DFT results

Crystal  Symmetry  Case  Theory  Remark  Result
SiI4/α-Al2O3(0001) (clean surface)  -  coverage 0.73 per nm², reacted: split into SiI3 (on Al and O) and I (on Al), 1 I-Si bond opened  rev-vdW-DF2//r2SCAN+rVV10  not checked against measurements; other products may be lower  reactive adsorption energy E_ads vs. gas-phase adsorbate (more negative = stronger binding) -2.89 eV
MoOCl3 on the Mo/Si-terminated (110) surface of tetragonal MoSi2  -  -  optB88-vdW//rev-vdW-DF2  the same calculation in rev-vdW-DF2 missed its lab check  adsorbate binding energy (negative = attractive) -4.57 eV; formation energy referenced to solid Mo and gas-phase HCl, H2O and H2 -5.33 eV
substrate-free ZrO2 film 5 cation layers thick, cut parallel to the (111) plane of the non-polar Pbcn crystal  -  top and bottom surfaces each with 2 O swapped for as many NH per 48 Å², Miller indices of the 5.0 × 5.6 × 5.2 Å cell  r2SCAN+rVV10  not checked against measurements  energy of the uncleaved crystal above the bulk monoclinic phase (space group P21/c) 142.5 meV per cation
bare (111)-oriented iridium surface  -  O atom (in C4CrO4; bonded to C; O-C 1.15 Å; one of 3 alike) of reacted Cr(CO)6 (split into C4CrO4 (on Ir) and 2 × CO (on Ir)), areal coverage of 0.98 per square nanometer  r2SCAN ΔSCF on r2SCAN+rVV10 geometries  its lab check passed, but had no case like this; other products may be lower  binding energy of the O 1s photoemission line (zero at the Fermi level, calibrated using one measured line) 531.72 eV
the reaction Cu(acac)2* → Cu(acac)* + acac* on Al-terminated θ-CuAl2(001) precovered with 10.9 O per nm²  -  1.83 nm² cell, acac: acetylacetonate  optB88-vdW//rev-vdW-DF2  the same calculation in rev-vdW-DF2 missed its lab check on clean surfaces' barriers; the layer has a lower arrangement that the search missed; the surface itself rearranges; counts from the reactant's rearranged layer; the top may be too high, as its layer is in a higher form than the reactant's; only an estimate, as no saddle converged; further bonds break past the saddle; the top lies below the separated reactants or products  saddle-point energy with respect to the gaseous reactant -4.75 eV
the gas-phase dissociative electron attachment e⁻ + CH2NMe2 → NMe2⁻ + CH2  -  parent molecule: dimethylaminomethyl radical  CCSD(T)//ωB97X-D3(BJ)  not checked against measurements  thermochemical threshold Eth(0 K) 3.57 eV
the gas-phase reaction Al(dmap)(CH3)2 → Al(dmap) + C2H6  -  dmap: 1-dimethylamino-2-propoxide  PBE0-D3(BJ)  not checked against measurements  298 K enthalpy of reaction 166.3 kJ/mol; reaction entropy at 298 K and 1 bar 148 J/(mol K)
barium-doped tetragonal Hf0.5Zr0.5O2 (space group P42/nmc) with Ba on 6.25% of its cation sites and compensating vacancies on 3.12% of its O sites  -  in-plane cell vectors of the polar phase's (111) plane scaled by -2% biaxial strain, own orientation of lowest energy, one special quasi-random Hf15Zr15Ba2O62 cell  DFT (PBEsol)  the same calculation in r2SCAN+rVV10 missed its lab check; the tetragonal cell is distorted, and is tetragonal only on average  mean static dielectric constant at fixed strain 26.7; clamped out-of-plane static dielectric constant, with the fourfold axis tilted about 55° from the normal 27.2; lowest principal static κ at fixed strain 25.3; intermediate principal static κ at fixed strain 26.8; highest principal component of the static clamped-strain permittivity 28.1
Co(CH2CHCH2)(CO)2* → Co(CO)2* + CH2CHCH2* on Co/Si-terminated CoSi(100)  -  -  r2SCAN+rVV10//rev-vdW-DF2  the same calculation in rev-vdW-DF2 missed its lab check; the slab's lower magnetic state isn't used  activation energy from the adsorbed reactant 0.74 eV
a-In–Ga–Zn–O with cation ratio In:Ga:Zn = 2:1:3  -  Ga atom (neighbours O at 1.78, 1.84 and 1.91 Å; nearest metal In at 3.01 Å; 2.72 Å from the defect) with the most spin in its sphere at an O vacancy (charge +1; the missing O was bonded to 2 In, 1 Ga and 1 Zn; nearest metals In at 2.4 Å, In at 2.4 Å, Zn at 2.5 Å, Ga at 2.7 Å and Ga at 3.2 Å)  HSE06 on r2SCAN geometries  not checked against measurements; a learned potential made the glass; it may ionize in a larger cell; this method's Ga and In couplings were 30 to 70% too small in two measured radicals; the isotropic part lacks core polarization; this form is never the stable one in HSE06  ⁶⁹Ga Fermi-contact hyperfine constant 838 MHz; principal value of A(⁶⁹Ga) with the smallest magnitude 791 MHz; intermediate-magnitude principal component of the gallium-69 hyperfine interaction 798 MHz; principal value of A(⁶⁹Ga) with the largest magnitude 926 MHz
La atom inserted into amorphous SiOCN containing 11% H  -  charge q = +1, EF − E_VBM = Eg/2, mean of the per-cell minimum-energy sites  HSE06 on r2SCAN geometries  not checked against measurements; the glass is a bond-switching model  insertion energy relative to an isolated La atom -6.17 eV
Al-site Mg at the [001] symmetric tilt Σ5 (210) boundary in the L1₂ intermetallic Al3Sc  -  substitutional at the most compressed Al site, one solute per 1.12 nm²  r2SCAN meta-GGA  not checked against measurements  segregation energy from substitutional solution in the Al3Sc bulk (negative when the solute is bound) 0.00 eV
low-density a-InGaZnO4 (ρ = 5.24 g/cm³)  -  Zn atom (bonded to 4 O at 1.88 to 2.07 Å), defect-free, melt-quenched sample 4  r2SCAN with semicore states  such values missed their lab check; a learned potential made the glass  electric quadrupole interaction constant C_Q(⁶⁷Zn) -29.2 MHz
isolated Ru adatom at a close-packed step edge of Mo(110)  -  -  transition-state theory on r2SCAN+rVV10  this method missed its lab check on barriers; the slab's magnetism may be an artefact; the prefactor is assumed, and may be tenfold off  exchange-mediated step-descent rate per path, 25 °C 4.6e-05 s⁻¹; exchange-mediated step-descent rate per path, 100 °C 0.10 s⁻¹; exchange-mediated step-descent rate per path, 250 °C 660 s⁻¹; exchange-mediated step-descent rate per path, 400 °C 86000 s⁻¹
w-CoO(0001) with a bridging OH density of 5.7 × 10¹⁴ cm⁻² (Co native oxide model)  -  reaction C6H6N* + H2 → aniline + H* at a full inhibitor layer of aniline (bound by aniline + OH* → C6H6N* + H2O; 3.6 per nm²), 1.40 nm² supercell  rev-vdW-DF2//r2SCAN+rVV10  r2SCAN+rVV10 missed its lab check on layers' densities and losses; includes a rearrangement of the surface; the reference surface relaxed to a lower form; the surface rearranged as it relaxed; this method nearly closes the oxide's gap  activation barrier from the adsorbed state 0.57 eV
dissociation of an isolated TaHCl2 molecule into TaCl2 and H⁻ upon capture of a free electron  -  -  B2GP-PLYP-D3(BJ)//ωB97X-D3(BJ)  not checked against measurements; a ground state's spin is unsure  thermochemical threshold Eth(0 K) 2.50 eV
SiO2 on Si(001) under 1.5% biaxial tension  -  Si atom (bonded to 1 H at 1.46 Å, 1 O at 1.64 Å and 2 Si at 2.35 to 2.36 Å; 0.7 Å into the Si from the interface) in a stack  r2SCAN ΔSCF on HSE06 geometries  atoms' shifts narrowly missed their lab check; one small model of the interface; the frozen core made Si's shifts 12% too large in test molecules  core-level shift (CLS) of Si 2p from its mean binding energy at interior sites of the silicon layer 0.96 eV
Al3Pd2  P-3m1, trigonal  Al randomly substituted for Pd, Pd-site fraction 15%, overall site fraction 6.0/100  DFT (PBEsol)  -  typical Pd–Pd nearest-neighbor distance 2.92 Å; typical nearest-neighbor distance from Pd to Al 2.49 Å; typical Al–Al nearest-neighbor distance 2.77 Å
Ga2O3 (amorphous)  -  O atom (bonded to 3 Ga; 2.86 Å from the defect) at interstitial H (charge -1; as H on metal; nearest metals Ga at 1.5 Å, Ga at 2.9 Å, Ga at 2.9 Å, Ga at 3.0 Å and Ga at 3.3 Å)  r2SCAN meta-GGA  not checked against measurements; a learned potential made the glass; usually not the lowest form at this charge; without the cell's charged background, about 0.2 eV higher per unit of positive charge; with the core hole its sign may differ  O 1s BE shift (initial state only) vs. mean O BE of the defect-free film -0.32 eV; initial-state contribution to the O 1s binding energy shift, referenced to the same atom with no defect present -0.35 eV
the gas-phase reaction CH3CHCH2 → CH2CHCH2 + H  -  -  a collision-limit estimate on CCSD(T)//PBE0-D3(BJ) with Lindemann falloff  not checked against measurements; the program warned about an electronic state  lg(k_upper / s⁻¹) at 300 °C, 100 Pa of N2 -17.1
a-In–Ga–Zn–O with cation ratio In:Ga:Zn = 1:3:2  -  O atom (neighbours Ga at 1.86 Å (which has 4 O), Ga at 1.88 Å (4 O), Zn at 1.95 Å (4 O); 2.41 Å from the defect) at an O vacancy holding one H (charge +1; as H on metal; the missing O was bonded to 2 In, 1 Ga and 1 Zn; nearest metals In at 2.1 Å, In at 2.2 Å, Ga at 2.2 Å, Zn at 2.6 Å and Zn at 3.6 Å)  r2SCAN meta-GGA  not checked against measurements; a learned potential made the glass; without the cell's charged background, about 0.2 eV higher per unit of positive charge; with the core hole its sign may differ  O 1s BE shift (initial state only) vs. mean O BE of the defect-free film 0.30 eV; initial-state contribution to the O 1s binding energy shift, referenced to the same atom with no defect present 0.57 eV
rutile F2Mg  P4_2/mnm, tetragonal  chlorine replacing fluorine  DD-RSH-CAM  a charge may not be stable  luminescence band width at room temperature for capture of an electron by the defect with charge +1 0.80 eV
Al3Os2  I4/mmm, tetragonal  -  PBEsol + Boltzmann transport  the same calculation in r2SCAN missed its lab check  ρph along the a axis at 295 K 10.3 μΩ-cm; electron-phonon resistivity at 295 K along [001] 41.7 μΩ-cm; direction-averaged phonon-limited resistivity at 295 K 13.7 μΩ-cm
LuSi  Cmcm, orthorhombic  silicon vacancy  r2SCAN + transition-state theory with r2SCAN vibrations  this method missed its lab check on diffusion in compounds; a lower path may exist  log10 of the defect diffusion coefficient along the b axis in cm²/s at 300 °C -37.1